With G0W0@ωB97X-D3(BJ)//ωB97X-D3(BJ), we obtain for gaseous W(CO)4(CNMe) (name: tetracarbonyl(methyl isocyanide)tungsten) (remark: not checked against measurements) an ionization energy of occupied level 1, counted from the highest, degenerate levels grouped of 7.3 eV, an ionization energy of occupied level 2, counted from the highest, degenerate levels grouped of 7.5 eV, an ionization energy of occupied level 3, counted from the highest, degenerate levels grouped of 13.1 eV, an ionization energy of occupied level 4, counted from the highest, degenerate levels grouped of 13.1 eV, an ionization energy of occupied level 5, counted from the highest, degenerate levels grouped of 13.5 eV and an ionization energy of occupied level 6, counted from the highest, degenerate levels grouped of 14.1 eV.
Calculations on Pca2₁ Hf₀.₇₅Zr₀.₂₅O₂ with 3.12% Ti on the cation sites (zero external stress, single Hf₂₃Zr₈TiO₆₄ SQS cell, concerted ferroelectric switching via tetragonal geometry) with DFT (PBEsol) (remark: not checked against measurements) yield a polarization reversal barrier of 62.6 meV per formula unit, a ΔE(reversed − initial), same dopant site occupancy of -0.7 meV per formula unit and a Ps = ΔP/2 along the c axis of 54.4 μC cm⁻².
With DFT (r2SCAN), we obtain for the Si_2O≡Si• dangling bond with added SH, near the HfO₂/Si(001) interface (in the silicon layer, 0.6 Å away from interface 2 with HfO₂, bottom (001) face) (remark: one site in one model; shallow levels aren't counted; a lower structure may be missing; the passivant also bonds to other atoms) an equilibrium charge state for any Fermi level position in the Si gap of 0.00 e.
With binary-encounter-Bethe (BEB) theory on G0W0 levels//ωB97X-D3(BJ), we obtain for gaseous GaMe2Br (name: bromodimethylgallium) (remark: not checked against measurements) a Maxwellian EII rate coefficient at kT_e = 2 eV of 4.1e-16 m³/s, a Maxwellian EII rate coefficient at kT_e = 3 eV of 3.3e-15 m³/s, a Maxwellian EII rate coefficient at kT_e = 5 eV of 2.1e-14 m³/s and a Maxwellian EII rate coefficient at kT_e = 10 eV of 1e-13 m³/s.
With PBEsol on r2SCAN geometries, we obtain for an extra Co atom in amorphous Ta2O5 (mean over cells' lowest sites) (remark: not checked against measurements; a learned potential made the glass) an E(2+/3+) - E_VBM of 1.10 eV and an E(+/2+) - E_VBM of 2.19 eV.
With RPBE//rev-vdW-DF2, we obtain for H abstraction, Mo((CH₃)₃CN)2(N(CH₃)₂)2(ads) → Mo((CH₃)₃CN)2(CH₃NCH₂)(N(CH₃)₂)(ads) + H(ads), on Mo(110) with 14.3 Si atoms/nm² preadsorbed (cell cross-section 1.75 nm^2) (remark: this method puts whole depositions too far uphill; an adsorbed state may be short-lived; the surface itself rearranges) a reaction energy E_rxn, non-interacting separate adsorbates of 0.29 eV.
With r2SCAN on r2SCAN+rVV10 geometries, we obtain for an unsupported (110) slab of rutile TiO₂ (space group P42/mnm) containing 6 cation layers (2×1 supercell, non-passivated, 1 Ca_Ti and 1 V_O in each 38 Å² cell, dopants placed in the outermost cation layer) (remark: not checked against measurements) a solution energy (taking up rock-salt CaO and giving off rutile TiO2) of 0.086 eV per Ca and a change in vacuum-level discontinuity on dopant incorporation (surface near the dopants minus remote surface) of -1.03 eV.
Calculations on silicon incorporated on the boron sublattice neighboring a hydrogen interstitial defect (Si_B–Hᵢ) in cubic boron arsenide (charge 0, atom: As with 3 B at 2.07 Å and 1 Si at 2.43 Å, 2.4 Å from the defect) with r2SCAN ΔSCF (remark: such values missed their lab check; one k-point can split like atoms by about 0.3 eV) yield a ΔBE(As 3d) vs. defect-free bulk of -0.36 eV, an initial-state contribution to the As 3d core-level shift relative to the perfect crystal of -0.26 eV and a final-state term of the As 3d CLS (referenced to the defect-free bulk) of -0.10 eV.
Calculations on gaseous Ga(NH2)(NHtBu)2 (name: amidobis(tert-butylamido)gallium) with ωB97M-V//ωB97X-D3(BJ) yield a vertical ionization energy of 8.08 eV.
Calculations on tungsten incorporated on the titanium sublattice (W_Ti) in tetragonal STO (I4/mcm) (charge +1, spin 1/2, about C1 symmetry, nucleus: O with 1 W at 1.94 Å, 1 Ti at 2.01 Å and 2 Sr at 2.72 to 2.74 Å, 1.94 Å from the atom with the most spin) with DD-PBE0 on HSE06 geometries (remark: some of the distortion may be the host's own) yield a ¹⁷O hyperfine coupling (Axx + Ayy + Azz)/3 of 2.56 MHz, a uniaxial hyperfine constant b of the oxygen-17 nucleus (A∥ = a + 2b) of -2.93 MHz, a nuclear quadrupole coupling constant of ¹⁷O of -1.38 MHz and a site spin magnetisation (Voronoi-cell integration) of 0.029 electrons.
Calculations on RuCp2 adsorbed on bare Ru(10-10) (coverage 1.09 per nm², intact) with rev-vdW-DF2 (remark: the same calculation in r2SCAN+rVV10 missed its lab check; at best metastable, as a reacted form is lower in r2SCAN+rVV10) yield an energy of adsorption, negative when adsorption is favorable of -1.31 eV.
With LAK on r2SCAN geometries, we obtain for an H atom (neighbours In at 1.92 Å (which has 5 O), In at 2.04 Å (5 O); nearest O at 2.55 and 2.70 Å) at interstitial H (charge -1; as H on metal; nearest metals In at 1.9 Å, In at 2.0 Å, Zn at 2.8 Å, In at 2.9 Å and Zn at 3.1 Å) in indium zinc oxide (amorphous, 1 In per 2 Zn) (remark: such values missed their lab check, which had only other elements; a learned potential made the glass; usually not the lowest form at this charge; the sign means little, as η is near 1) a ²H C_Q of -0.030 MHz and an EFG asymmetry parameter η of 0.96.
Calculations on the band of the O-H stretch of hydrogen-bonded OH bonded to Si (the higher in wavenumber of 2 such; one mode per cell) at the reacting site after the step O-H* + Si(nPr)(OMe)3 → O-Si(OMe)3* + C3H8 on amorphous SiO2 with 4.1 OH per nm² (1.5 nm² cell) with DFT (PBEsol) (remark: not checked against measurements; one small patch, and a learned potential made the glass; the product may have lower forms) yield a per-cell infrared absorption intensity for light polarized normal to the surface of 1.2 km/mol.
Calculations on Y on Al's site at the threading mixed (a+c) dislocation in aluminum nitride (P6₃mc) (slip vector 1/3⟨11-23⟩, slip plane (1-100), line sense [0001], minimum-energy core found, single defect in a cell 10.0 Å long along the line) with HSE06 on r2SCAN geometries (remark: the same calculation in r2SCAN missed its lab check in Si; may not be converged with the cell's size) yield a dislocation binding energy for a Fermi level 1.35 eV above the valence band maximum, positive if attractive of 2.61 eV and a dislocation binding energy for a Fermi level 4.15 eV above the valence band maximum, positive if attractive of 3.00 eV.
Calculations on the 14 Ga atoms in amorphous In-Ga-Zn oxide (In:Ga:Zn = 3:1:1) (defect-free, quenched sample 7) with DFT (r2SCAN) (remark: not checked against measurements; a learned potential made the glass) yield an average initial-state chemical shift in Ga 1s binding energy for the 6 sites that are 4-fold coordinated by oxygen, referenced to the mean over all gallium sites of 0.10 eV and an average initial-state chemical shift in Ga 1s binding energy for the 8 sites that are 5-fold coordinated by oxygen, referenced to the mean over all gallium sites of -0.07 eV.
Calculations on an Mo atom inserted into amorphous As₂Se₃ (+1 charge state, Fermi level at the middle of the gap, averaged over supercells using the most stable site in each) with PBEsol on r2SCAN geometries (remark: not checked against measurements; a learned potential made the glass; the guest binds to a flaw of the glass in some cells) yield a dissolution energy relative to bulk Mo of -0.29 eV and an E_sol vs. isolated Mo atom of -7.40 eV.
With hybrid DFT (HSE06), we obtain for N on As's site next to Se on As's site in zinc-blende GaAs (F-43m) (charge 0, spin 1/2, about Cs symmetry, nucleus: Se with 4 Ga at 2.53 to 2.70 Å, part of the defect, 2.7 Å from the atom with the most spin) (remark: this charge is never the stable one; the cell is far too small for this state) a site spin magnetisation (Voronoi-cell integration) of 0.018 electrons, an atomic s spin population ρs (PAW sphere) of 0.002 electrons, a l = 1 component of the spin population in the atom's PAW sphere of 0.005 electrons and an atomic d spin population ρd (PAW sphere) of 0.001 electrons.
With B3LYP-D4/C-PCM, we obtain for the second intermediate species formed as HF splits the silicon–oxygen bond of Si(OH)F₂-OSiH₃ (a cluster mimicking SiO₂) in aqueous solution (6 further explicit waters, etchant at 1 mol/L, associative path; at this point: adduct) a Si–O distance to the leaving group of 1.867 Å.
With DFT (r2SCAN), we obtain for CdTe (F-43m) with Br on 3.12% of the Te sites (4.5×10²⁰ cm⁻³) (periodic array of neutral dopants, at the undoped r2SCAN+rVV10 lattice, no spin-orbit coupling) (remark: not checked against measurements) a n/ND of 1.
With HSE06 on r2SCAN geometries, we obtain for an O atom (bonded to 3 Ga and 1 Zn at 1.89 to 2.41 Å) in gallium zinc oxide (amorphous, 2 Ga per 1 Zn) (defect-free, melt-quenched sample 7) (remark: such values missed their lab check; a learned potential made the glass) a C_Q(¹⁷O) of 3.57 MHz.
Calculations on an interstitial O atom near the interface of a HfO₂ layer on Ge(001) (1.1 Å into the Ge from interface 1, the upper (001) face of Ge against HfO2, bonded to 2 Ge at charge +2, bonded to 1 Ge + 1 Hf at charge -2) with DFT (r2SCAN) (remark: one site in one model; one charge is only metastable; includes a wider rearrangement of the stack; its rebonding leaves an atom further out short of a bond; not converged with the cell's size; its depth differs with its charge; the same calculation in HSE06 missed its lab check) yield a 0/-1 trap level above the germanium valence band edge of 1.33 eV, a 0/-2 trap level above the germanium valence band edge of 0.80 eV and a -1/-2 trap level above the germanium valence band edge of 0.28 eV.
Calculations on an O atom (bonded to 2 In and 2 Ga at 1.97 to 2.16 Å) in amorphous In-Ga-Zn-O (In:Ga:Zn = 1:4:1) (defect-free, melt-quenched sample 3) with DFT (r2SCAN) (remark: such values missed their lab check; a learned potential made the glass) yield a C_Q(¹⁷O) of -2.83 MHz and an EFG asymmetry parameter η of 0.60.
With ωB97X-D3(BJ), we obtain for the gas-phase addition pathway from WO₂Cl₂ + HF to WO(OH)Cl₂F a Hirshfeld atomic charge q(W) in the product of 0.81 e.
Calculations on monoclinic (P21/c) HfO2 with Al on 9.38% of the cation sites and P on 9.38% of the cation sites (stress-free, one quasi-random Hf26Al3P3O64 cell) with r2SCAN+rVV10 (remark: not checked against measurements) yield an ε∞ (mean) of 4.26.
With LAK on r2SCAN geometries, we obtain for an O atom (bonded to 1 In and 2 Ga; 2.94 Å from the defect) at interstitial H (charge +1; as a hydroxyl; nearest metals In at 2.5 Å, Ga at 2.6 Å, In at 2.6 Å, Ga at 2.8 Å and In at 2.8 Å) in indium gallium oxide (amorphous, 2 In per 1 Ga) (remark: such values missed their lab check; a learned potential made the glass) a C_Q(¹⁷O) of 6.06 MHz.
Calculations on a free-standing (001) film of 6 cation layers cut from antipolar orthorhombic (Pbca) ZrO2 (indexed on a 10.1 × 5.3 × 5.1 Å cell, with 2 HF taken up on each face per 53 Å² cell) with r2SCAN+rVV10 (remark: not checked against measurements) yield an avg. bond length (cation layer no. 1 from the surface, top/bottom avg.) of 2.085 Å, an avg. bond length (cation layer no. 2 from the surface, top/bottom avg.) of 2.151 Å and an avg. bond length (cation layer no. 3 from the surface, top/bottom avg.) of 2.150 Å.
With hybrid DFT (HSE06), we obtain for vanadium incorporated on the silicon sublattice neighboring a hydrogen interstitial defect in 4H-silicon carbide (P6₃mc) (Si(k) site, total magnetization 1 μ_B (q = +1) and 2 μ_B (q = 0)) (remark: such barriers missed their lab check, and real ones can be far lower) a classical activation energy for electron capture at charge +1, from the CC diagram of 2.26 eV, an Eb (Marcus), electron capture, q = +1 of 0.93 eV, a hole capture barrier Eb (classical, CCD, initial charge state q = 0) of 0.57 eV and a Marcus hole-capture barrier, q = 0 of 0.26 eV.
Calculations on fluorine incorporated on the oxygen sublattice neighboring zinc incorporated on the aluminum sublattice (F_O–Zn_Al) in α-aluminum oxide (charge -1, spin 1/2, about C1 symmetry, nucleus: O with 4 Al at 1.86 to 1.98 Å, 3.17 Å from the atom with the most spin) with hybrid DFT (HSE06) (remark: this charge is never the stable one) yield a l = 1 component of the spin population in the atom's PAW sphere of 0.025 electrons.
Calculations on the etch reaction CuCl(s) + 2 SMe2(g) → CuCl(SMe2)2(g) of bulk CuCl (F-43m) with rev-vdW-DF2//r2SCAN+rVV10 (remark: only r2SCAN+rVV10 has a lab check's verdict) yield a ΔE_overall per atom removed of -0.19 eV.
Calculations on the recoil ejection of Zn from the surface of bare wurtzite ZnO(10-10) (kicked atom Zn (3 Zn-O bonds to the surface, height 0.34 Å below the highest atom), launched at 50° to the outward surface normal, azimuth random among open directions, cell area 1.34 nm², 0 K) with DFT (r2SCAN) (remark: not checked against measurements) yield an unrelaxed removal energy of neutral Zn (all atoms fixed) of 6.45 eV.
Calculations on SiHMe3 adsorbed on bare Cu2O(111) (molecular adsorption, coverage 0.81 nm⁻²) with RPBE-D3//r2SCAN+rVV10 (remark: not checked against measurements; at best metastable, as a reacted form is lower in r2SCAN+rVV10) yield an energy of adsorption, negative when adsorption is favorable of -1.27 eV.
Calculations on non-polar orthorhombic (Pbcn) HfO2 with Si on 6.25% of the cation sites and Ce on 6.25% of the cation sites (stress-free, one quasi-random Hf28Si2Ce2O64 cell) with r2SCAN+rVV10 (remark: not checked against measurements) yield an energy difference from the polar Pca2_1 phase, E − E(Pca2_1) of 34.2 meV per formula unit.